ωB97M-V//ωB97X-D3(BJ) run on gaseous SnF3(AsH3), name: (arsine)trifluorotin (remark: not checked against measurements) finished: adiabatic electron affinity (the anion is in loosely held pieces) = 4.06 eV
binary-encounter-Bethe (BEB) theory on Hartree-Fock orbitals with an ωB97M-V threshold run on gaseous (SiF3)2O, name: hexafluorodisiloxane finished: peak total electron-impact ionization cross section = 10.2 Å²
PBEsol (partly with r2SCAN force constants) + T-matrix and Boltzmann transport run on cubic BAs [F4̄3m], Nᵢ center, charge -1, no free-carrier scattering (remark: the same calculation in r2SCAN missed its lab check on dopants that give free carriers; from a small supercell, whose images affect the defect strongly; rough, as an atom is too loosely held to be harmonic; rough, as it relaxed to another structure than r2SCAN's; that move may be an artifact of one k-point; rough, as its distortion may be an artifact of one k-point) finished: threshold defect concentration (lowering the lattice thermal conductivity at 300 K by 10%) = 9.7e+17 cm⁻³, threshold defect concentration (lowering the lattice thermal conductivity at 300 K by 50%) = 1e+19 cm⁻³
r2SCAN+rVV10//rev-vdW-DF2 run on reaction Ni(iPr-amd)2* → Ni(CH3CH(CH2)NC(CH3)NCH(CH3)CH3)(iPr-amd)* + H* on Al/Ni-terminated NiAl(110) precovered with 7.3 CH3 per nm², 1.64 nm² cell, iPr-amd: N,N'-diisopropylacetamidinate (remark: the same calculation in rev-vdW-DF2 missed its lab check on clean surfaces' barriers) finished: activation barrier from the adsorbed reactant = 1.81 eV, energy of the transition state relative to the gas-phase reactant = 0.58 eV
ωB97X-D3(BJ) run on gaseous NiH⁻, triplet, anion of: nickel monohydride (remark: a ground state's spin is unsure) finished: Ni-H distance = 1.579 Å
HSE06 on r2SCAN geometries run on monoclinic Ga₂O₃ (β phase, C2/m) with a substitutional F density of 9.5×10²⁰/cm³ (1.67% of the O lattice sites), periodic array of neutral dopants, site beside 3 Ga (1 of them tetrahedral), at the undoped r2SCAN lattice, site symmetry m, no spin-orbit coupling (remark: this method missed its lab check; another form is close in energy, and other methods may prefer it) finished: Fermi level above the valence band edge = 5.057 eV, rise of the absorption edge = 0.921 eV, optical effective mass of the electrons = 0.406 m_e, unscreened plasma energy = 1.80 eV
RPBE//rev-vdW-DF2 run on surface reaction CH₃NC(CH₂)NCH₃* → CH₃NC(CH₂)NCH₂* + H* on the Si-terminated MnP-type RhSi(011) surface (axes b < a < c) finished: activation barrier from the adsorbed reactant = 1.16 eV
r²SCAN run on Al-terminated θ-CuAl2(110) with a flat, clean surface, cut with its top layer 1.35 Å above the next (Al) layer, termination variant 1, 163 Å² surface cell finished: relaxation of the top interlayer spacing (negative if it contracts) = -9.2 %
harmonic transition-state theory on rev-vdW-DF2 run on CH₂CH(CH)O* + O* -> CH₂CH(C)O* + OH* on Mo (111) (remark: this method missed its lab check on barriers) finished: log10 of the forward rate constant in s⁻¹ (200 °C, per site at unit coverages) = 2.8, log10 of the forward rate constant in s⁻¹ (300 °C, per site at unit coverages) = 4.7, log10 of the forward rate constant in s⁻¹ (400 °C, per site at unit coverages) = 6.0, log10 of the backward rate constant in s⁻¹ (300 °C, per site at unit coverages) = 3.6
r²SCAN run on InGaZnO₄ in a low-density amorphous state at 5.53 g/cm³, O atom (bonded to 2 In and 1 Ga; 3.28 Å from the defect) at an O vacancy (charge 0; the missing O was bonded to 1 In, 1 Ga and 1 Zn; nearest metals Ga at 1.5 Å, Zn at 1.7 Å, In at 2.1 Å, Ga at 2.8 Å and Ga at 3.3 Å) (remark: such values missed their lab check; a learned potential made the glass) finished: quadrupole coupling C_Q of ¹⁷O = 4.61 MHz, field-gradient asymmetry η = 0.38
PBEsol ΔSCF on r2SCAN+rVV10 geometries run on 0.25 ML O(hcp)/Ru(0001)-(2×2), surface Ru atom (bonded to H, O and 9 Ru; 1.1 Å below the adsorbate-free surface's top heavy atom) beside the adsorbed product of the step Pt(MeCp)Me3 → C9H15Pt* + H* (Pt(MeCp)Me3 dissociates at a C-H bond of the ring's methyl), coverage 0.99 per nm² (remark: its lab check passed, but had no case like this; the product may have lower forms) finished: core-level Ru 3d5/2 binding energy (from the Fermi level, calibrated to one measured line) = 279.98 eV, core-level Ru 3d5/2 binding-energy shift (relative to the substrate's own line) = -0.01 eV
PBE0-D3(BJ)//ωB97X-D3(BJ) run on the gas-phase dissociative ionization e⁻ + AsH2(OSiMe3) → AsH2 + OSiMe3⁺ (rearranged) + 2 e⁻ (remark: not checked against measurements) finished: thermochemical threshold energy at 0 K = 9.34 eV